DFT results

Within vdW-DF-cx, hexagonal ruthenium [P63/mmc] (remark: without LO-TO splitting) is found to have a highest zone-center phonon of 232 cm⁻¹. tetragonal ordered Ba0.5Sr0.5H2 [P4/mmm] was studied in PET-MAD-S 1.6 (machine-learned potential) (remark: without LO-TO splitting), where its highest zone-center phonon equals 1019 cm⁻¹.